PBE run on ZrHfN2 (zirconium hafnium nitride) (P4/mmm, No. 123) finished: density = 10.39 g/cm3, average nearest-neighbor distance ⟨dNN⟩ = 2.281 Å, lattice parameter along the a axis = 3.229 Å, c = 4.563 Å, mean bond length between the Hf site and its 6 nearest neighbours = 2.283 Å
PBE run on Hf2Co3Pt3B2 (P4mm) finished: density = 14.07 g/cm3, average nearest-neighbor distance ⟨dNN⟩ = 2.178 Å, lattice parameter along the a axis = 3.823 Å, c = 9.206 Å, average Co-site bond length (first coordination sphere) = 1.920 Å
PBEsol run on Fe6CoPt (Amm2) finished: density = 10.36 g/cm3, average nearest-neighbor distance ⟨dNN⟩ = 2.453 Å, lattice parameter along the a axis = 4.034 Å, unit-cell parameter b = 5.768 Å, c = 8.114 Å, mean bond length between the Pt site and its 8 nearest neighbours = 2.513 Å
PBE run on CuZnNI (R3m) finished: density = 6.221 g/cm3, average nearest-neighbor distance ⟨dNN⟩ = 2.309 Å, lattice parameter along the a axis = 3.420 Å, c = 21.33 Å, mean bond length between the Cu site and its 3 nearest neighbours = 2.353 Å
PBEsol run on zincblende zinc sulphide (F-43m, No. 216) finished: density = 4.205 g/cm3, average nearest-neighbor distance ⟨dNN⟩ = 2.321 Å, lattice parameter along the a axis = 5.359 Å, mean bond length between the S site and its 4 nearest neighbours = 2.321 Å [experiment: density = 4.1 g/cm³ (β (cubic), theoretical density), a = 5.4 Å (sphalerite 3C, cubic cell)]
PBEsol run on TaSbO5 (Pmc21) finished: density = 6.580 g/cm3, average nearest-neighbor distance ⟨dNN⟩ = 1.936 Å, lattice parameter along the a axis = 3.840 Å, unit-cell parameter b = 12.91 Å, c = 3.897 Å, mean bond length between the Sb site and its 5 nearest neighbours = 1.959 Å
PBE run on ZnTlGaO4 (zinc thallium gallium oxide) (R3m, No. 160) finished: density = 7.508 g/cm3, average nearest-neighbor distance ⟨dNN⟩ = 2.024 Å, lattice parameter along the a axis = 3.429 Å, c = 26.29 Å, mean bond length between the Ga site and its 5 nearest neighbours = 1.975 Å
PBE run on CaBaHf2O6 (calcium barium hafnium oxide) (P4/mmm, No. 123) finished: density = 7.320 g/cm3, average nearest-neighbor distance ⟨dNN⟩ = 2.231 Å, lattice parameter along the a axis = 4.151 Å, c = 8.300 Å, mean bond length between the Hf site and its 6 nearest neighbours = 2.076 Å